First-principles data

At the CCSD(T)//ωB97X-D3(BJ) level, the gas-phase ion-pair formation e⁻ + SnMe2(CF3) → SnMe2⁺ + CF3⁻ + e⁻ (remark: not checked against measurements) shows a thermochemical threshold energy at 0 K of 7.71 eV.

According to CCSD(T)//ωB97X-D3(BJ), the gas-phase dissociative electron attachment e⁻ + SeMe(NiPr2) → Se(NiPr2)⁻ + CH3 (remark: not checked against measurements) has a thermochemical threshold energy at 0 K of 0.76 eV.

At the CCSD(T)//ωB97X-D3(BJ) level, the gas-phase dissociative ionization e⁻ + MgCp(SiH3) → Mg(SiH3)⁺ + Cp + 2 e⁻ (remark: not checked against measurements) shows a thermochemical threshold energy at 0 K of 10.20 eV.

According to CCSD(T)//ωB97X-D3(BJ), the gas-phase dissociative ionization e⁻ + MoCpMe2 → MoMe2 + Cp⁺ + 2 e⁻ (remark: not checked against measurements; a ground state's spin is unsure) has a thermochemical threshold energy at 0 K of 11.86 eV.

At the r2SCAN-D4//ωB97X-D3(BJ) level, the gas-phase dissociative ionization e⁻ + W(CO)5(NMe3) → W(CO)5 + NMe3⁺ + 2 e⁻ (remark: not checked against measurements) shows a thermochemical threshold energy at 0 K of 9.02 eV.

At the CCSD(T)//ωB97X-D3(BJ) level, the gas-phase dissociative ionization e⁻ + Mo(NtBu)(NH2) → Mo(NtBu)⁺ + NH2 + 2 e⁻ (remark: not checked against measurements) shows a thermochemical threshold energy at 0 K of 9.97 eV.

At the ωB97M-V//ωB97X-D3(BJ) level, the gas-phase dissociative electron attachment e⁻ + MnCp(CO)(N2) → Mn(CO)(N2) + Cp⁻ (remark: not checked against measurements; a ground state's spin is unsure) shows a thermochemical threshold energy at 0 K of 1.87 eV.

At the ωB97M-V//ωB97X-D3(BJ) level, the gas-phase dissociative electron attachment e⁻ + PtCp2 → PtCp + Cp⁻ (remark: not checked against measurements) shows a thermochemical threshold energy at 0 K of 1.71 eV.

At the CCSD(T)//ωB97X-D3(BJ) level, the gas-phase dissociative electron attachment e⁻ + ZrCp(NMe2) → ZrCp⁻ + NMe2 (remark: not checked against measurements) shows a thermochemical threshold energy at 0 K of 3.12 eV.

At the CCSD(T)//ωB97X-D3(BJ) level, the gas-phase ion-pair formation e⁻ + Co(CO)(NO)(NCMe) → Co(NO)(NCMe)⁻ + CO⁺ + e⁻ (NCMe: acetonitrile) (remark: not checked against measurements; some of this molecule's thresholds have a large triples correction) shows a thermochemical threshold energy at 0 K of 14.35 eV.

At the ωB97M-V//ωB97X-D3(BJ) level, the gas-phase ion-pair formation e⁻ + AsH(OiPr)2 → AsH(OiPr)⁻ + OiPr⁺ (rearranged) + e⁻ (remark: not checked against measurements) shows a thermochemical threshold energy at 0 K of 7.66 eV.

According to ωB97M-V//ωB97X-D3(BJ), the gas-phase ion-pair formation e⁻ + In(NMe2)2 → In(NMe2)⁻ + NMe2⁺ (rearranged) + e⁻ (remark: not checked against measurements) has a thermochemical threshold energy at 0 K of 6.22 eV.

According to ωB97M-V//ωB97X-D3(BJ), the gas-phase ion-pair formation e⁻ + Pt(CO)3(CNMe) → Pt(CO)3⁺ + CNMe⁻ (as loosely held pieces) + e⁻ (CNMe: methyl isocyanide) (remark: not checked against measurements; far from the other functionals) has a thermochemical threshold energy at 0 K of 9.41 eV.

At the r2SCAN-D4//ωB97X-D3(BJ) level, the gas-phase dissociative electron attachment e⁻ + Mg(OH)(acac) → Mg(acac)⁻ + OH (acac: acetylacetonato) (remark: not checked against measurements) shows a thermochemical threshold energy at 0 K of 4.27 eV.

At the B2GP-PLYP-D3(BJ)//ωB97X-D3(BJ) level, the gas-phase ion-pair formation e⁻ + MnCp(CO)2(PH3) → Mn(CO)2(PH3)⁺ + Cp⁻ + e⁻ (remark: not checked against measurements; the double hybrid and the other functionals disagree) shows a thermochemical threshold energy at 0 K of 10.12 eV.

According to PBE0-D3(BJ)//ωB97X-D3(BJ), the gas-phase dissociative electron attachment e⁻ + LaCl2(OtBu) → LaCl2⁻ + OtBu (remark: not checked against measurements) has a thermochemical threshold energy at 0 K of 3.79 eV.

At the CCSD(T)//ωB97X-D3(BJ) level, the gas-phase dissociative ionization e⁻ + LaCl2(NMe2) → LaCl2 + NMe2⁺ (rearranged) + 2 e⁻ (remark: not checked against measurements) shows a thermochemical threshold energy at 0 K of 9.54 eV.

At the PBE0-D3(BJ)//ωB97X-D3(BJ) level, the gas-phase dissociative electron attachment e⁻ + Si(OMe)3(dmae) → Si(OMe)3⁻ + dmae (dmae: 2-dimethylaminoethoxo) (remark: not checked against measurements) shows a thermochemical threshold energy at 0 K of 3.66 eV.

According to PBE0-D3(BJ)//ωB97X-D3(BJ), the gas-phase dissociative ionization e⁻ + Co(CO)2(NO)(NMe3) → Co(CO)2(NO) + NMe3⁺ + 2 e⁻ (remark: not checked against measurements) has a thermochemical threshold energy at 0 K of 8.66 eV.

According to ωB97M-V//ωB97X-D3(BJ), the gas-phase dissociative ionization e⁻ + LaH(NEtMe)2 → La(NEtMe)2 + H⁺ + 2 e⁻ (remark: not checked against measurements) has a thermochemical threshold energy at 0 K of 16.51 eV.

According to r2SCAN-D4//ωB97X-D3(BJ), the gas-phase dissociative ionization e⁻ + YCl2(NEt2) → YCl(NEt2) + Cl⁺ + 2 e⁻ (remark: not checked against measurements) has a thermochemical threshold energy at 0 K of 18.36 eV.

According to ωB97M-V//ωB97X-D3(BJ), the gas-phase ion-pair formation e⁻ + Rh(NMe2)2 → Rh(NMe2)⁻ + NMe2⁺ (rearranged) + e⁻ (remark: not checked against measurements; spin-contaminated) has a thermochemical threshold energy at 0 K of 7.65 eV.

According to CCSD(T)//ωB97X-D3(BJ), the gas-phase dissociative electron attachment e⁻ + SiCl3(OSiMe3) → SiCl3⁻ + OSiMe3 (remark: not checked against measurements) has a thermochemical threshold energy at 0 K of 3.10 eV.

At the B2GP-PLYP-D3(BJ)//ωB97X-D3(BJ) level, the gas-phase ion-pair formation e⁻ + Nb(O)HEt2 → Nb(O)Et2⁺ + H⁻ + e⁻ (remark: not checked against measurements) shows a thermochemical threshold energy at 0 K of 8.83 eV.

According to CCSD(T)//ωB97X-D3(BJ), the ionizing electron–GeF4(PH3) collision in the gas phase that yields the GeF4 cation, a neutral PH3 fragment and 2 free electrons (remark: not checked against measurements) has a thermochemical threshold energy at 0 K of 15.08 eV.

At the r2SCAN-D4//ωB97X-D3(BJ) level, the gas-phase dissociative ionization e⁻ + CrCp(CO)2(NO) → CrCp(CO)2 + NO⁺ + 2 e⁻ (remark: not checked against measurements; the double hybrid and the other functionals disagree) shows a thermochemical threshold energy at 0 K of 12.85 eV.

At the PBE0-D3(BJ)//ωB97X-D3(BJ) level, the gas-phase dissociative ionization e⁻ + Nb(NMe2)2 → Nb(NMe2) + NMe2⁺ (rearranged) + 2 e⁻ (remark: not checked against measurements) shows a thermochemical threshold energy at 0 K of 9.32 eV.

At the CCSD(T)//ωB97X-D3(BJ) level, the gas-phase ion-pair formation e⁻ + Pt(MeCp) → Pt⁻ + MeCp⁺ + e⁻ (remark: not checked against measurements; a ground state's spin is unsure) shows a thermochemical threshold energy at 0 K of 8.66 eV.

At the B2GP-PLYP-D3(BJ)//ωB97X-D3(BJ) level, the gas-phase dissociative ionization e⁻ + CoCp(CO)(SMe2) → CoCp(CO)⁺ + Me2S + 2 e⁻ (remark: not checked against measurements; the double hybrid and the other functionals disagree; a ground state's spin is unsure) shows a thermochemical threshold energy at 0 K of 9.40 eV.

According to B2GP-PLYP-D3(BJ)//ωB97X-D3(BJ), the gas-phase dissociative electron attachment e⁻ + BMe2(dmp) → BMe2 + dmp⁻ (dmp: 3-dimethylaminopropyl) (remark: not checked against measurements) has a thermochemical threshold energy at 0 K of 4.87 eV.

At the B2GP-PLYP-D3(BJ)//ωB97X-D3(BJ) level, gas-phase dissociative attachment (e + Cr(CO)4(NH3) → NH3 + Cr(CO)4⁻) (remark: not checked against measurements; spin-contaminated) shows a thermochemical threshold energy at 0 K of -0.15 eV.

According to ωB97M-V//ωB97X-D3(BJ), the gas-phase dissociative ionization e⁻ + Hf(NH2)(NMe2)2 → Hf(NH2)(NMe2) + NMe2⁺ (rearranged) + 2 e⁻ (remark: not checked against measurements) has a thermochemical threshold energy at 0 K of 9.44 eV.